Simulation summary

| Crystal | Symmetry | System | Method | Remark | Result |
|---|---|---|---|---|---|
| MnIr₂Se₄ | C2/m, no. 12 | - | Boltzmann equation in r2SCAN | without scattering by spins | lattice thermal conductivity anisotropy ratio κ_max/κ_min at 300 K (BTE, r2SCAN) 5.52; worst-direction phonon thermal conductivity kph at 300 K (Boltzmann transport, r2SCAN) 1.45 W m⁻¹ K⁻¹; Tr(κL)/3 (r2SCAN, T = 300 K) 5.4 W m⁻¹ K⁻¹ |
| LiCu₅AgBe₃ | P4mm, no. 99 | spin-orbit: if heavy | r2SCAN with the coupling to phonons | - | Sommerfeld coefficient γ (r2SCAN, SOC-corrected where applicable) 8.11 mJ/(mol K²) |
| Nd₂SnS₄ | I4̄2d, no. 122 | - | r²SCAN | - | density ρ 5.50 g/cm^3; decomposition energy ΔEd (compound minus competing phases) 67 meV atom⁻¹ |
| Hf₄TaNbAl₂ | Amm2, no. 38 | - | r²SCAN | - | shear modulus G 52 GPa; modulus of elasticity 138 GPa |
| cubic perovskite BaRuO3 | Pm-3m | (210) surface | r²SCAN | - | WF 3.12 eV |
| Li₈Sb | P3̄m1, no. 164 | - | the Boltzmann equation for a metal (on r2SCAN's electron-phonon coupling, with PBEsol's spin-orbit correction) | - | conduction-electron mean free path at 300 K calculated with r2SCAN plus any correction for spin-orbit interaction 9.6 nm; phonon-limited electrical resistivity at 300 K (r2SCAN, including any spin-orbit correction) 28.85 μΩ cm; 300 K resistivity of 8-nm-wide square nanowires from r2SCAN, corrected for spin-orbit interaction where applicable 45.4 μΩ cm; Drude relaxation time at 300 K (r2SCAN, with any spin-orbit correction) 14.8 fs; ρ_max/ρ_min over directions (r2SCAN, SOC-corrected where applicable) 2.49; r2SCAN electron-phonon resistivity at 300 K in the lowest-resistivity direction, including any SOC correction 23.11 μΩ cm |
| BaNb₂Te₄ | Pbcm, no. 57 | temperature: 600, bands: hse06, carriers: holes, doping: 19 | AMSET without the carriers' screening of phonons (r2SCAN's bands fitted to HSE06's, with spin-orbit coupling) | - | p-type carrier mobility at 600 K computed with AMSET 39 cm²/(V s); AMSET hole mobility along the second-best axis at 600 K 55 cm²/(V s); polar optical phonon (POP) fraction of intrinsic hole scattering at 600 K 94 %; intrinsic hole–polar-phonon scattering rate at 600 K 74.4 per ps; μp from AMSET at 600 K and 10¹⁹ holes/cm³ 34 cm²/(V s); p-type conductivity at p = 10¹⁹ cm⁻³ and 600 K (AMSET) 54 S/cm |
| InPSe₂S₂ | P1̄, no. 2 | - | r2SCAN+rVV10 | - | E_f -0.39 eV/atom |
| ScCoAl2 | Cmcm | spin-orbit: if heavy | r²SCAN | - | 300 K resistivity of 8-nm-wide square nanowires from r2SCAN, corrected for spin-orbit interaction where applicable 32.8 μΩ cm |
| YTe₂ | Immm, no. 71 | - | r2SCAN+rVV10 | - | shear modulus G 24 GPa; modulus of elasticity 62 GPa |
| LiCu | R-3m | - | r²SCAN | - | bulk modulus K 54 GPa |
| Sn₄GeSbI | F222, no. 22 | - | r²SCAN | - | net magnetic moment μ 0.00 μB per atom |
| Ta₂MoN₃ (112̄1) | P6̄2m, no. 189 | - | r²SCAN | - | specific surface energy 2.50 J m-2 |
| KAu₃SnSi₂Te₆ | P312, no. 149 | - | r2SCAN+rVV10 | - | shear modulus G 12 GPa; modulus of elasticity 32 GPa |
| Ra3GaN3 | P63/m | - | r²SCAN | - | bulk modulus K 32 GPa |
| GaHfNbO₆ | P2₁/c, no. 14 | - | HSE06 | - | E_f -2.80 eV/atom |